Computed values

formula & case & functional & remark & segregation energy from its most stable site in bulk Cu (negative if bound) (most stable site) [eV] \\
\hline
Ag at the Σ19 (331)[1-10] symmetric tilt grain boundary in fcc Cu & solute coverage 0.9 atoms/nm² & r²SCAN & this method missed its lab check & -0.34 \\